Simulation summary

Tl2CdSiTe4 (I-42m), temperature: 600, bands: hse06, carriers: electrons, doping: 19; strained cells' levels (r2SCAN, without spin-orbit coupling); deformation potential constant E1 for electrons: 3.0 eV
ordered CuAlTe1.5Se0.5 (C2); r2SCAN+rVV10; BTE-calculated LTC along the a axis at 300 K using r2SCAN: 8.67 W/m-K; b-axis κl at T = 300 K obtained by solving the BTE with the r²SCAN functional: 8.04 W/m-K; r2SCAN BTE lattice thermal conductivity along c at 300 K: 8.52 W/m-K; thermal-conductivity-weighted median phonon mean free path at 300 K from r2SCAN BTE calculations: 151.3 nm; isotopically pure average lattice thermal conductivity at 300 K (r2SCAN, BTE): 8.59 W/m-K; four-phonon scattering rate of heat-carrying phonons normalized to their total rate at 300 K (Boltzmann equation, r2SCAN functional): 14.6 %
potassium pentavanadate (K3V5O14) (P-1), temperature: 300; Boltzmann equation in PET-OMat, on a structure that the potential relaxed and DFT didn't; mean lattice thermal conductivity κL at 300 K (BTE, machine learning potential): 0.60 W/m-K; largest eigenvalue of the κl tensor at 300 K (MLIP + BTE): 0.65 W/m-K; LTC in the most thermally resistive direction at 300 K from the phonon Boltzmann equation with MLIP force constants: 0.53 W/m-K; κL,max/κL,min at 300 K (MLIP, BTE): 1.23; average isotopically pure lattice thermal conductivity at 300 K (BTE, machine-learning potential): 0.60 W/m-K; average fractional linewidth Γ/ω at T = 300 K from the phonon BTE with an ML potential: 5.12 %
Mg2Zr4Pt4Sn5 (R3m); r²SCAN; ΔHf: -0.89 eV atom⁻¹
germanium telluride (GeTe) (R-3m); r²SCAN; computed bandgap energy: 0.18 eV; vs experiment: GeTe (amorphous): optical gap = 0.7 eV (298 K, Tauc extrapolation, optical absorption)
CdGaAlSiAs4 (120) (P2221); r²SCAN; surface energy σ: 0.64 J m-2
Na2Ga3N3H2 (R3m), (0001) surface; r²SCAN (remark: may be polar); surface energy σ: 0.94 J m-2
CaTi2NbIn2 (P4/mmm); r²SCAN; ΔHf: -0.29 eV atom⁻¹
CaCu3V4O12 (R-3); r2SCAN+U; compression modulus: 226 GPa
ordered W0.75Mo0.25Se2 (P-6m2); DD-r2SCANH with spin-orbit coupling; computed bandgap energy: 1.26 eV
TbAlB4 (P6/mmm); r²SCAN; room-temperature resistivity: 17.2 uOhm cm
ordered AlTiTa0.625Nb0.375O6 (P1); r²SCAN; net magnetic moment μ: 0.00 μ_B/atom